We ran rev-vdW-DF2//r²SCAN+rVV10 on CHF3/Si(100)-p(2×2), clean surface with buckled dimers (coverage 0.85 per nm², intact) (remark: the same calculation in r2SCAN+rVV10 missed its lab check) and found that its adsorption energy E_ads (negative = exothermic) is -0.23 eV.
When PF5 adsorbed on hydroxylated α-Al2O3(0001), with 15.3 bridging OH per nm² (coverage 0.73 per nm², intact) is calculated with HSE06-D3//r²SCAN+rVV10 (remark: not checked against measurements; at best metastable, as a reacted form is lower in r2SCAN+rVV10; a bond of the surface opens), the adsorption energy E_ads (negative = exothermic) is -1.24 eV.